Simulation summary

Compound	Space group	experiment	Method	Raman shift Δν̃ of the most intense peak [1/cm]	% of total integrated Raman intensity in the dominant peak	Raman scattering efficiency S of the strongest mode [×10⁻⁹ per cm per sr]	Total Raman scattering efficiency [×10⁻⁹ per cm per sr]	Tr(ε∞)/3
SrB4O7	Pmn21	-	r²SCAN	633	16	5.9	37	3.03
2H-MoTe2	-	electronic permittivity = 20.3 (2H, in the basal plane, infrared reflectivity)	r2SCAN+rVV10 and r2SCAN	178	95	9600	10000	15.46
K4Ru2OCl10	I4/mmm	-	r2SCAN+rVV10 and r2SCAN	294	29	3600	12000	3.92
low-temperature argyrodite Li6AsS5I	-	-	r²SCAN	385	50	1300	2600	3.98